We ran HSE on HgIF (space group P21/m) and found that its calculated VBM–CBM gap is 1.74 eV.
We ran HSE on Li3BaFeN3 (space group R-3) and found that its calculated VBM–CBM gap is 2.46 eV.